First-principles data

We ran MS0 on neutral C in an interstitial position (C_i) in Nb3Ru in Fm-3m (32-atom supercell, referenced to the pure elements) (remark: doubtful: it includes the strain energy of another functional's geometry) and found that its E_form is 0.80 eV.

When a neutral vacancy on the Sc sublattice (V_Sc) in Sc2IrCo in P4/mmm (32-atom supercell, referenced to the pure elements) is calculated with r2SCAN meta-GGA, the E_form is 4.83 eV.

We ran r²SCAN+D3(BJ) on a neutral vacancy on the Se sublattice (V_Se) in W2S3Se in Imm2 (24-atom supercell, referenced to the pure elements) and found that its E_form is 3.06 eV.

We ran DFT (PBEsol) on a neutral vacancy on the Ta sublattice (V_Ta) in TaIr7 in Fm-3m (Ir-rich environment, 32 atoms per supercell) (remark: doubtful) and found that its E_form is 1.12 eV.

When a neutral O vacancy (3-fold site) in AlPO4 in Cmcm (48-atom cell, from the pure elements) is calculated with HSE06 hybrid DFT (remark: doubtful: it includes the strain energy of another functional's geometry), the E_form is 5.57 eV.

We ran vdW-DF-cx on a neutral vacancy on the Ga sublattice (V_Ga) in In3GaAs4 in Pmm2 (32-atom supercell, referenced to the pure elements) (remark: doubtful: it includes the strain energy of another functional's geometry) and found that its E_form is 3.08 eV.

When a neutral Cd vacancy (site 6 of 6) in Cd6HgTe7 in R3m (42-atom cell, from the pure elements) is calculated with DFT (PBEsol), the E_form is 2.31 eV.

We ran r2SCAN meta-GGA on a neutral O interstitial in La3InO3 in C2/m (28-atom cell, from the pure elements) and found that its E_form is -4.38 eV.

When a neutral Ca vacancy (5-fold site) in BaCa3Pd in I4mm (25-atom cell, from the pure elements) is calculated with WC, the E_form is 0.83 eV.

We ran SevenNet-0 (machine-learned potential) on neutral B in an interstitial position (B_i) in Bi4Se2S in R-3m (28-atom supercell, referenced to the pure elements) (remark: doubtful: it includes the strain energy of another functional's geometry) and found that its E_form is 1.77 eV.

When neutral interstitial Al (Al_i) in LiHg2AlSe4 in I-4 (40-atom supercell, referenced to the pure elements) is calculated with TM (remark: doubtful: it includes the strain energy of another functional's geometry), the E_form is 1.28 eV.

When neutral interstitial La (La_i) in La2Pt6Pd2P in Cm (33-atom supercell, referenced to the pure elements) is calculated with DFT (PBEsol) (remark: doubtful: the cell, or its vacuum, may be too small for this result), the E_form is 2.00 eV.